Computed values

Hf₂Ti₂IrCu (space group P4/mmm, no. 123), (001) in-plane biaxial strain of -1.2% by HSE → computed band gap 0.00 eV
Sc₃NiZn₂ (space group P-3m1, no. 164), under 12 GPa pressure by HSE → computed band gap 0.00 eV
WC-type niobium mononitride (space group P-6m2, no. 187), shear strain of +0.75% between the [1-100] and [0001] directions by MS2 → computed band gap 0.00 eV; vs expt.: unstrained NbN (δ, cubic, Fm-3m): band gap = 0 eV (a metal, no gap)
SnGe2SeTe2 (space group Immm) by optB88-vdW → computed band gap 0.26 eV
BeMg3S2Se2 (space group R3m) by HSE → computed band gap 3.78 eV
C₂N₂S₃ (space group Pnma, no. 62) by GLLB-SC → computed band gap 4.47 eV
SnSe, sheet, +6% biaxial strain in its plane by LDA → computed band gap 1.17 eV
SrCa₂N₂ (space group P-3m1, no. 164) by HSE → computed band gap 2.57 eV
Cr₆InSi (space group Pm-3, no. 200), (001) in-plane biaxial strain of +2% by LDA → computed band gap 0.00 eV
MnAgF₆ (space group R-3, no. 148), keeping the ReAgF₆ lattice by GGA-PBEsol → computed band gap 0.00 eV
MgHgS2 (space group Cm), -2% biaxial strain in the (001) plane by mTASK → computed band gap 2.50 eV
Nb₂MoReSe₈ (space group P3m1, no. 156), (0001) in-plane biaxial strain of -1% by SCAN+rVV10 → computed band gap 0.00 eV
PdAu₆Sn (space group I4/mmm, no. 139), keeping the PdAu₆Ga lattice by r²SCAN+D3(BJ)-ATM → computed band gap 0.00 eV
Ti₅Co (space group Cmmm, no. 65) by LDA → computed band gap 0.00 eV
orthorhombic barium disilicide (space group Pnma, no. 62) by TASK → computed band gap 1.45 eV; vs expt.: band gap = 1.3 eV (orthorhombic BaSi2 type, 300 K, indirect)
Mn₆ZnSnN₂ (space group P4/mmm, no. 123) by HSE → computed band gap 0.00 eV
CrMoN₂ (space group P-3m1, no. 164) by r²SCAN → computed band gap 0.00 eV
ZnCd₄S₄Se (space group P1, no. 1), under uniaxial strain of -1.5% in the [010] direction, other dimensions fixed by sX-LDA → computed band gap 1.77 eV
CdGaBiTe (space group R3m, no. 160) by HSE03 → computed band gap 0.00 eV
GeSnO₃ (space group Pm-3m, no. 221) by HSE → computed band gap 3.03 eV
cadmium telluride (CdTe) (space group P4₂/mnm, no. 136), shear strain of +3.38% between the [001] and [110] directions by BLYP → computed band gap 0.71 eV; vs expt.: unstrained CdTe (F-43m): band gap = 1.56 eV (0 K)
RbBrCl2 (space group R-3m), +2% biaxial strain in the (0001) plane by RS-DDH → computed band gap 5.08 eV
Ti4N3O (space group Cmmm), on the lattice of Ti4C3O by HSE → computed band gap 0.00 eV
Rb₂PbHfSe₄ (space group P2/m, no. 10), keeping the K₂PbHfSe₄ lattice by SCAN+rVV10 → computed band gap 0.68 eV
Hg₂Mn₃Se₄Te (space group Imm2, no. 44) by HSE → computed band gap 0.69 eV
CaPd₃Si₂ (space group P6/mmm, no. 191) by LDA → computed band gap 0.00 eV
Cu₂RhCo₄Ni (space group P4/mmm, no. 123), keeping the Ir₂RhCo₄Ni lattice by HSE → computed band gap 0.00 eV
barium borate (BaB₂O₄) (space group R3c, no. 161), under uniaxial strain of +2% in the [0001] direction, other dimensions fixed by LDA → computed band gap 4.59 eV; vs expt.: unstrained BaB2O4 (β, R3c): band gap = 6.2 eV
UHg₂ (space group P6/mmm, no. 191) by HSE → computed band gap 0.00 eV
Ba2Pt2Pd2P3 (space group I-4m2), on the lattice of Ca2Pt2Pd2P3 by HSE12s → computed band gap 0.00 eV
Ta₃NbO₅ (space group Cm, no. 8), keeping the Ta₃NbN₅ lattice by PBEsol+DMFT → computed band gap 0.00 eV
Y₄Si₅Ge (space group C2/m, no. 12) by GGA-PBEsol → computed band gap 0.00 eV